DFT results

amorphous InGaZnO4, Ga atom (bonded to 4 O; 3.92 Å from the defect) at an O vacancy holding two H (charge 0; as two H on metals; the missing O was bonded to 2 Ga and 1 Zn; nearest metals Ga at 1.9 Å, Zn at 2.1 Å, Ga at 2.5 Å, Ga at 3.1 Å and Zn at 3.4 Å) by r²SCAN (remark: such values missed their lab check; a learned potential made the glass) → ⁷¹Ga C_Q -10.1 MHz, quadrupolar asymmetry parameter ηQ 0.18